Calculated properties

Calculations on LaTi3NbN5 (No. 25) with r2SCAN meta-GGA yield a G-modulus of 155 GPa and an elastic modulus (E) of 384 GPa. With r2SCAN meta-GGA, we obtain for Ba2SrO3 (Immm) a G-modulus of 42 GPa and an elastic modulus (E) of 107 GPa. With r2SCAN meta-GGA, we obtain for Ni2RuWRe2O11F (P-1) a G-modulus of 97 GPa and an elastic modulus (E) of 249 GPa. With r2SCAN meta-GGA, we obtain for BaPaTaO6 (No. 149) a G-modulus of 33 GPa and an elastic modulus (E) of 88 GPa. With r2SCAN+rVV10, we obtain for ordered BeSn0.5Si0.5P2 (No. 31) a G-modulus of 63 GPa and an elastic modulus (E) of 154 GPa. With r2SCAN meta-GGA, we obtain for Co5Ge (No. 12) a G-modulus of 72 GPa and an elastic modulus (E) of 191 GPa. With r2SCAN+rVV10, we obtain for BaGa2Te4 (No. 125) a G-modulus of 15 GPa and an elastic modulus (E) of 38 GPa. With DFT (PBEsol), we obtain for Ba2Zr2Al7As (No. 164) a G-modulus of 27 GPa and an elastic modulus (E) of 65 GPa. Calculations on La3AsTe3 (No. 198) with DFT (PBEsol) yield a G-modulus of 35 GPa and an elastic modulus (E) of 88 GPa. With r2SCAN meta-GGA, we obtain for Li2BaMg2SiTe2 (No. 166) a G-modulus of 27 GPa and an elastic modulus (E) of 65 GPa. Calculations on Cs2Co3Ga13 (No. 51) with r2SCAN+rVV10 yield a G-modulus of 33 GPa and an elastic modulus (E) of 83 GPa. Calculations on Hf5Si3N (No. 193) with DFT (PBEsol) yield a G-modulus of 121 GPa and an elastic modulus (E) of 295 GPa. With r2SCAN meta-GGA, we obtain for SiC (No. 160) a G-modulus of 202 GPa and an elastic modulus (E) of 468 GPa. When SiC (phase not stated) is measured, the shear modulus is 174 GPa (ceramic, reaction bonded, density 3210 kg/m3). When SiC (α (6H), P63mc) is measured, the Young's modulus is 450 GPa. Calculations on Hf3Re3N (No. 227) with DFT (PBEsol) yield a G-modulus of 125 GPa and an elastic modulus (E) of 322 GPa. Calculations on LuTe3 (No. 14) with r2SCAN+rVV10 yield a G-modulus of 14 GPa and an elastic modulus (E) of 37 GPa. Calculations on GdBi16InAs6Te18 (P1) with r2SCAN+rVV10 yield a G-modulus of 16 GPa and an elastic modulus (E) of 40 GPa. Calculations on GdTiNbO6 (No. 14) with r2SCAN meta-GGA yield a G-modulus of 65 GPa and an elastic modulus (E) of 167 GPa. With r2SCAN+rVV10, we obtain for Y4Si9 (No. 174) a G-modulus of 56 GPa and an elastic modulus (E) of 139 GPa. With r2SCAN+U, we obtain for Na3Mo4O12 (No. 148) a G-modulus of 20 GPa and an elastic modulus (E) of 51 GPa. With DFT (PBEsol), we obtain for Sc6Mg2B8F (No. 156) a G-modulus of 75 GPa and an elastic modulus (E) of 184 GPa. Calculations on Hf21TlC14Sb13N (No. 146) with r2SCAN meta-GGA yield a G-modulus of 28 GPa and an elastic modulus (E) of 68 GPa. With r2SCAN meta-GGA, we obtain for CrVO4-type InVO4 a G-modulus of 45 GPa and an elastic modulus (E) of 116 GPa. With r2SCAN meta-GGA, we obtain for K2Nb6P3S6 (P-62m) a G-modulus of 43 GPa and an elastic modulus (E) of 108 GPa. With r2SCAN meta-GGA, we obtain for BaPbTe2 (Fd-3m) a G-modulus of 20 GPa and an elastic modulus (E) of 50 GPa.